DFT results

crystal; space group; system; method; BTE-predicted c-direction phonon thermal conductivity κph at 300 K in HSE06 [W m⁻¹ K⁻¹]
Zn2Be11S12; C2; temperature: 300; HSE06; 4.90
CsIn(TeO3)BrCl; P-1; temperature: 300; HSE06; 0.32
Co2Ga2GeO8; C2/m; temperature: 300; HSE06; 20.85
columbite-type MgV2O6; -; temperature: 300; HSE06; 5.26
Zn3WN4; P-43m; temperature: 300; HSE06; 39.81
Be3PoTe2; P3m1; temperature: 300; HSE06; 28.94
HfSnO4; P2/c; temperature: 300; HSE06; 18.52
TlVTeO6; Cc; temperature: 300; HSE06; 1.83